Calculated properties

shorted metal-ferroelectric-metal structure of Pca2_1 Hf0.5Zr0.5O2(001) with Nb(110) as top and bottom electrodes, 8 cation planes thick, ordered alloy, bcc Nb strained to fit the film, abrupt single-domain model, polarization counted from cubic fluorite, at the interface that the polarization points away from
functional: r²SCAN+rVV10
remark: not checked against measurements
number of contacts per unit area between film Hf and electrode Nb atoms: 11.4 per nm²
shortest distance from a film hafnium atom to an electrode niobium atom: 3.10 angstrom
⟨d⟩ of Hf(film)–Nb(electrode) contacts: 3.33 angstrom